Computed values

Co at the Σ3(111)[1-10] coherent twin boundary in fcc Cu, substituting for Cu, 1.51 solute atoms per nm²
functional: LDA + Landauer transport
remark: the same calculation in r2SCAN missed its lab check on pure metals' clean boundaries; the solute hardly binds there; the solute's site lies off the boundary plane; the functionals differ widely on the added resistance; what a magnetic solute adds depends strongly on the functional; may not be converged
spin-up specific resistance: 0.133 fΩ m²
RA of the spin-down channel alone: 0.491 fΩ m²